Calculated properties

With r²SCAN+rVV10, we obtain for the polar o-phase of HfO2 (Pca2₁) (coherent (nucleation-free) switching with polar-spacer role reversal, (011) film, +1% biaxial strain) (remark: not checked against measurements) a transition-state energy for polarization switching, relative to the initial polar state of 89.0 meV per formula unit, a spontaneous polarisation along c, taken as half the switched charge of 51.4 μC/cm2 and a Ps along the film normal of 35.9 μC/cm2. With r2SCAN, we obtain for polar orthorhombic (Pca21) HfO2 with Sr on 3.12% of the cation sites and compensating vacancies on 1.56% of the O sites ((001) film at -2% biaxial strain, one quasi-random Hf31SrO63 cell, uniform polarization reversal with the polar and spacer layers swapping roles) (remark: not checked against measurements) a transition-state energy for polarization switching, relative to the initial polar state of 86.7 meV per formula unit, an energy of the polarization-reversed state with respect to the starting state, for a fixed dopant arrangement of 27.6 meV per formula unit and a spontaneous polarisation along c, taken as half the switched charge of 54.0 μC/cm2.